At the DFT-r2SCAN level, an O atom (bonded to 1 In, 2 Ga and 1 Zn; 2.42 Å from the defect) at an O vacancy (charge 0; the missing O was bonded to 1 In and 2 Ga; nearest metals Ga at 1.6 Å, Ga at 1.6 Å, In at 2.3 Å, Ga at 3.5 Å and Ga at 3.8 Å) in non-crystalline In–Ga–Zn oxide with [In]:[Ga]:[Zn] = 2:3:1 (remark: not checked against measurements; a learned potential made the glass; with the core hole its sign may differ) shows an initial-state contribution to the O 1s binding energy shift from the average over O atoms in the defect-free film of 1.39 eV and an O 1s binding energy shift in the initial-state approximation, relative to the same atom without the defect of 0.30 eV.
According to DFT-r2SCAN, an O atom (bonded to 3 Ga; to 1 In and 2 Ga without the defect; 3.75 Å from the defect) at interstitial H (charge -1; as a hydroxyl; nearest metals Ga at 2.3 Å, Zn at 2.4 Å, In at 2.9 Å, Zn at 3.1 Å and In at 3.3 Å) in non-crystalline In–Ga–Zn oxide with [In]:[Ga]:[Zn] = 2:1:2 (remark: not checked against measurements; a learned potential made the glass; the structure isn't a minimum in HSE06; metals trap two of the electrons, and in HSE06 such forms are almost never as stable as charge +1; includes a lasting rearrangement of the glass; without the cell's charged background, about 0.2 eV higher per unit of positive charge; with the core hole its sign may differ) has an initial-state contribution to the O 1s binding energy shift from the average over O atoms in the defect-free film of 0.35 eV and an O 1s binding energy shift in the initial-state approximation, relative to the same atom without the defect of 0.06 eV.